Simulation summary

F6GeLiRb (space group P312) / RS-DDH / calculated electronic band gap: 12.32 eV
OSc6 (space group P-31m), -4.5% axial strain along [0001] at fixed cross-section / hybrid DFT (HSE06) / calculated electronic band gap: 0.00 eV
Cl6Li2Re (space group R-3) / hybrid DFT (HSE06) / calculated electronic band gap: 2.83 eV
AgPd2Y (space group P4/mmm) / hybrid DFT (HSE06) / calculated electronic band gap: 0.00 eV